DFT results

Q: What does AM05 give for K substituting for Bi in Bi2Si3O9 (space group P63/m) (1 in 4) (remark: doubtful: it includes the strain energy of another functional's geometry)?
A: The ΔE_sub is 2.0 eV.

Task: estimate the HSE06 hybrid DFT result for a (3 1 1) slab of NbRh3 (space group Pm-3m) (7.0 Å film).
Answer: vacuum work function 4.2 eV

Task: estimate the DFT-LDA result for a (1 1 0) slab of MgPtAs (space group F-43m) (8.6 Å film) (remark: doubtful: it includes the strain energy of another functional's geometry).
Answer: surface energy γ 1.2 J m⁻²

Q: What does GGA-PBEsol give for a (1 0 1) slab of PdAg4Zn5 (space group P4/mmm) (12.1 Å film)?
A: The vacuum work function is 4.3 eV.

Q: What does GGA-PBEsol give for Zr2Se3 (space group R-3)?
A: The D(E) averaged from about 0.4 eV below to about 0.4 eV above EF is 0.449 states/eV per atom.

Task: estimate the WC result for Al2GeO5 (space group Cmcm) (remark: doubtful: it includes the strain energy of another functional's geometry).
Answer: formation energy -2.5 eV/atom

Q: What does GW (G0W0 from r2SCAN) give for Te substituting for Br in YClBr2 (space group C2/m) (1 in 16) (remark: doubtful)?
A: The calculated widest band gap in the vicinity of the Fermi level is 2.966 eV.

Q: What does r2SCAN+rVV10 give for BaMnPtO6 (space group P312)?
A: The largest single-site spin moment (m_max) is 2.377 Bohr magnetons.

Q: What does PET-MAD-S 1.6 (machine-learned potential) give for Fr8Hg2As3P (space group Pm)?
A: The compression modulus is 15 GPa.

Task: estimate the HSEsol result for a (1 0 0) slab of Ti5Au2Al (space group I4/mmm) (6.0 Å film).
Answer: D(E) averaged from about 0.2 eV below to about 0.2 eV above EF 0.579 states/eV per atom

Task: estimate the vdW-DF3-opt1 result for a neutral vacant Sb site in Ti4SbN2S (space group P-6m2) (32-atom cell, from the pure elements) (remark: doubtful: it includes the strain energy of another functional's geometry).
Answer: defect formation energy 1.5 eV

Task: estimate the GGA-PBEsol result for a neutral vacant Mg site in MgCd2ZnTe4 (space group Pmm2) (32-atom cell) (remark: doubtful: the moment doesn't fit the electron count, so bands are partly filled on this k-mesh).
Answer: net spin magnetisation per cell 0.526 Bohr magnetons and largest single-site spin moment (m_max) 0.051 Bohr magnetons